Task: estimate the PBEsol result for MgZn2In2O6 (R3m) (+0.8% biaxial strain in the (0001) plane).
Answer: strain normal to the (0001) plane -0.682 %

Task: estimate the PBE result for rhombohedral InGaN2 (R3m) (biaxially strained by -1.2% in the (0001) plane).
Answer: strain normal to the (0001) plane 0.620 %